First-principles data

Task: estimate the DFT (r2SCAN) result for the (511̄) surface of Fe₈Al₂Si (iron aluminum silicide) [C2/m] (Fe₈Al₂Si termination above Fe₈Al₂Si).
Answer: surface energy 2.1 J/m2

Q: What does r2SCAN+rVV10 give for the (110) surface of ordered SnTe₀.₇₅Se₀.₂₅ [Cmmm] (a half layer of TeSe termination above 2 Sn)?
A: The surface energy is 0.5 J/m2.

Task: estimate the DFT (r2SCAN) result for the (131) surface of Bi2 O6 Te1 [Cmce] (2 O termination above 3 O).
Answer: surface energy 0.9 J/m2

Task: estimate the DFT (r2SCAN) result for the (221) surface of Dy₂Ni₃B₆ (dysprosium nickel boride) [Cmmm] (2 B termination above B).
Answer: surface energy 2.0 J/m2

Q: What does DFT (r2SCAN) give for the (112) surface of DyRhIn5 [P4/mmm] (ending in 2 In over DyRhIn)?
A: The surface energy is 0.9 J/m2.

Q: What does DFT (r2SCAN) give for the (100) surface of O8 P2 Sr1 Ti1 [C2/m] (O termination above O)?
A: The surface energy is 1.0 J/m2.

Task: estimate the DFT (r2SCAN) result for the (103) surface of ScCo2Si2 [I4/mmm] (ending in Co over Si).
Answer: surface energy 2.1 J/m2

Q: What does DFT (r2SCAN) give for the (201̄) surface of MoAs₂ (molybdenum arsenide) [C2/m] (As termination above As and Mo)?
A: The surface energy is 0.7 J/m2.

Task: estimate the DFT (r2SCAN) result for the (110) surface of Ag1 P1 S4 Zn1 [Pna2₁] (S termination above AgS).
Answer: surface energy 0.4 J/m2

Task: estimate the DFT (r2SCAN) result for the (101) surface of NdZn2 [Imma] (ending in 2 Zn over Nd).
Answer: surface energy 1.3 J/m2

Task: estimate the r2SCAN+rVV10 result for the (101) surface of AuI [P42/ncm] (ending in half a plane of Au over I).
Answer: surface energy 0.3 J/m2

Q: What does DFT (r2SCAN) give for the (101̄1) surface of ZrTaC₂ (zirconium tantalum carbide) [R3̄m] (a half layer of Zr termination above C)?
A: The surface energy is 2.9 J/m2.

Task: estimate the DFT (r2SCAN) result for the (130) surface of CaPtO3 [Cmcm] (ending in CaO over 2 O).
Answer: surface energy 1.4 J/m2

Q: What does DFT (r2SCAN) give for the (100) surface of TaNi₄Pd intermetallic [F4̄3m] (a half layer of Pd termination above 2 Ni)?
A: The surface energy is 2.6 J/m2.

Q: What does DFT (r2SCAN) give for the (110) surface of Ge1 Mg2 N4 Sn1 [Pmn2₁] (SnN termination above Mg)?
A: The surface energy is 1.8 J/m2.

Q: What does DFT (r2SCAN) give for the (110) surface of B20 RhSn (Sn termination above RhSn)?
A: The surface energy is 1.1 J/m2.

Task: estimate the DFT (r2SCAN) result for the (100) surface of Co3Ga2Al [P4/mmm] (ending in half a plane of Ga2Al over 3 Co).
Answer: surface energy 2.5 J/m2

Task: estimate the DFT (r2SCAN) result for the (111) surface of Nb₆RuPd intermetallic [Pm3̄] (a half layer of Pd termination above 3 Nb).
Answer: surface energy 2.6 J/m2

Q: What does r2SCAN+rVV10 give for the (111) surface of Po1 Yb1 [Fm3̄m] (a half layer of Po termination above Yb)?
A: The surface energy is 1.0 J/m2.

Q: What does DFT (r2SCAN) give for the (210) surface of Ge1 N2 Zn1 [P2₁/c] (N termination above GeN (out of Ge1 N2 Zn1), Zn (out of ZnGe), Ge (out of ZnGe), ZnN (out of Ge1 N2 Zn1) and N)?
A: The surface energy is 1.5 J/m2.

Q: What does DFT (r2SCAN) give for the (0001) surface of apatite-type Ba₂La₃Si₃O₁₂F (a half layer of Ba termination above 3 O, La₃Si₃O₆F, 3 O, 2 Ba and 3 O)?
A: The surface energy is 0.6 J/m2.

Task: estimate the r2SCAN+U result for the (101̄) surface of tokyoite (Ba₂MnV₂O₈(OH)) (2 O (out of BaO₂) termination above Ba (out of BaO₂) and 2 V).
Answer: surface energy 0.7 J/m2

Task: estimate the DFT (r2SCAN) result for the (10-17) surface of ilmenite-type ZnSnO3 [R-3] (ending in O over ZnO and SnO).
Answer: surface energy 0.9 J/m2

Q: What does DFT (r2SCAN) give for the (101̄10) surface of C1 N4 Zr5 [R3̄m] (C1 N4 Zr5 termination above C1 N4 Zr5)?
A: The surface energy is 1.6 J/m2.

Q: What does DFT (r2SCAN) give for the (101̄) surface of double perovskite Sr₂HoRuO₆ (O termination above O and O)?
A: The surface energy is 1.4 J/m2.

Task: estimate the DFT (r2SCAN) result for the (201) surface of ordered ScSe₀.₂₅S₀.₇₅ [Cmmm] (Sc termination above Sc₂SeS₃).
Answer: surface energy 0.6 J/m2

Task: estimate the DFT (r2SCAN) result for the (100) surface of B9 Cs1 H14 [P1̄] (H (out of CsH) termination above a half layer of H, a half layer of H, Cs (out of CsH) and B).
Answer: surface energy 0.1 J/m2

Q: What does DFT (r2SCAN) give for the (11-20) surface of Sm3MnAlS7 [P63] (ending in half a plane of S over S (out of SmS2), Sm, SmS (out of SmS2), half a plane of S and Sm)?
A: The surface energy is 0.8 J/m2.

Q: What does r2SCAN+U give for the (100) surface of beta-CoSO₄ (O termination above S and 3 O)?
A: The surface energy is 0.8 J/m2.

Q: What does DFT (r2SCAN) give for the (111) surface of rocksalt YSe (a half layer of Se termination above Y)?
A: The surface energy is 0.9 J/m2.

Task: estimate the DFT (r2SCAN) result for the (100) surface of O4 Sb1 V1 [I4₁md] (O termination above VSbO₂).
Answer: surface energy 0.9 J/m2

Task: estimate the DFT (r2SCAN) result for the (101̄0) surface of Yb₂Pb intermetallic [P6₃/mmc] (YbPb termination above 2 Yb).
Answer: surface energy 1.0 J/m2